[r2SCAN+rVV10] P4/mmm MnIr(101) on Fm-3m ZrB12(111): work of separation (WoS) = 5.56 J/m², minimum atom–atom distance between film and substrate = 2.16 Å, Φ(film) − Φ(substrate) = -0.97 eV
[r2SCAN+rVV10] Cu3Au (111) (Pm-3m) with a CrO2 (101) (P42/mnm) overlayer: work of separation (WoS) = 1.83 J/m², minimum atom–atom distance between film and substrate = 1.89 Å, Φ(film) − Φ(substrate) = 0.86 eV